| formula | symmetry | theory | C44 [GPa] | isotropic Poisson ratio (VRH) | longitudinal wave velocity of the polycrystalline aggregate [km/s] | speed of sound (shear waves, polycrystal) [km/s] | Debye temperature from elastic constants [K] |
|---|---|---|---|---|---|---|---|
| Si2CN | R-3m | PET-MAD-S 1.6 (machine-learned potential) | 117.2 | 0.231 | 10.35 | 6.121 | 983.0 |